Simulation summary

Compound & Space group & Case & Method & Result \\
\hline
CaCu2O2 & I41/amd & -2% biaxial strain in the (001) plane & PET-OMat-S+D3(BJ) (machine-learned potential) & average volume per atom 12.4 Å^3/atom \\
EuNi₉Ge₄ & I4/mcm, #140 & - & PBE+U & largest single-site spin moment (m_max) 6.690 Bohr magnetons \\